| Formula | Case | Method | Remark | Bader charge of Cr (average) [e] | Bader charge of Zr (average) [e] | Bader charge of O (average) [e] |
|---|---|---|---|---|---|---|
| tetragonal (P42/nmc) ZrO2 with Cr on 18.8% of the cation sites and compensating vacancies on 4.69% of the O sites | stress-free, one quasi-random Zr26Cr6O61 cell | r²SCAN+rVV10 | the tetragonal cell is distorted, and is tetragonal only on average | 1.86 | 2.68 | -1.33 |